Calculated properties

With PBEsol+DMFT, we obtain for Be at the Pd position (Be<sub>Pd</sub>) in Pd<sub>3</sub>V (Pm-3m) (1 of 24 replaced) a maximum long-time d-shell magnetic moment in the paramagnetic phase of 2.093 μB and a largest instantaneous d-electron local moment of 2.626 μB.
Calculations on Hf substituting for Nb (site 2 of 2) in NbRh (Pmma) (1 in 12) with PBEsol+DMFT yield a maximum long-time d-shell magnetic moment in the paramagnetic phase of 0.159 μB and a largest instantaneous d-electron local moment of 1.741 μB.
With PBEsol+DMFT, we obtain for Ni2Al2Se5 (P-3m1) (remark: not the ground state) a maximum long-time d-shell magnetic moment in the paramagnetic phase of 0.284 μB, a largest instantaneous d-electron local moment of 1.085 μB and a mass enhancement factor of 1.603.
With PBEsol+DMFT, we obtain for Rh<sub>3</sub>MnMg<sub>2</sub> (P4/mmm) a maximum long-time d-shell magnetic moment in the paramagnetic phase of 3.618 μB and a largest instantaneous d-electron local moment of 3.780 μB.
Calculations on β-molybdenum digermanide with PBEsol+DMFT yield a maximum long-time d-shell magnetic moment in the paramagnetic phase of 0.064 μB, a largest instantaneous d-electron local moment of 1.712 μB and a mass enhancement factor of 1.069.
Calculations on a neutral Cr vacancy (V<sub>Cr</sub>) in CrBiF<sub>6</sub> (R-3) (32-atom host supercell) with PBEsol+DMFT yield a maximum long-time d-shell magnetic moment in the paramagnetic phase of 2.921 μB and a largest instantaneous d-electron local moment of 3.046 μB.
With PBEsol+DMFT, we obtain for Bi<sub>2</sub>Ru (Pnnm) a maximum long-time d-shell magnetic moment in the paramagnetic phase of 0.094 μB, a largest instantaneous d-electron local moment of 1.438 μB and a mass enhancement factor of 1.145.
Calculations on a two-dimensional (2D) nanosheet of V<sub>2</sub>ZrHfSe<sub>8</sub> (C2/m) (number of layers: 1) with PBEsol+DMFT yield a maximum long-time d-shell magnetic moment in the paramagnetic phase of 1.098 μB, a largest instantaneous d-electron local moment of 2.014 μB and a mass enhancement factor of 1.967.